First-principles data

1. tetragonal barium triselenide (101)/indium monoselenide (0001) (P-6m2) interface, fit 2: r²SCAN+rVV10 with HSE06 band edges valence offset (film less substrate) 0.462 eV, conduction offset (film less substrate) 1.22 eV
2. hexagonal calcium monophosphide (10-10) contacted by C49 zirconium disilicide (001): r²SCAN+rVV10 with HSE06 band edges (remark: this method failed a lab check: a barrier's change between two metals on one substrate) electron barrier 0.229 eV, hole barrier 0.797 eV
3. rhombohedral bismuth(0001) grown on trigonal Mg4Ta2O9(0001): r²SCAN+rVV10 (remark: this method failed a lab check: work of separation) work of separation 0.371 J/m²
4. rock-salt magnesium oxide (100)/half-Heusler LiAlGe(100) interface: r²SCAN+rVV10 with HSE06 band edges valence offset (film less substrate) -4.32 eV, conduction offset (film less substrate) 2.05 eV
5. orthorhombic Sr3Sn2O7(100) grown on cubic strontium titanate (100): r²SCAN+rVV10 work of separation 2.98 J/m², shortest distance across 1.95 Å, interface dipole -2.69 eV
6. boron nitride/tungsten ditelluride heterobilayer: r²SCAN+rVV10 binding energy 16.4 meV/Å², spacing 3.73 Å, interface dipole -0.168 eV
7. Pm-3m NiAl(110) on Pmn21 Cu3PSe4(010): r²SCAN+rVV10 (remark: this method failed a lab check: work of separation) work of separation 1.49 J/m²
8. W0.5Mo0.5Te2/WSSe heterobilayer: r²SCAN+rVV10 binding energy 17.5 meV/Å², spacing 3.75 Å, interface dipole -0.0153 eV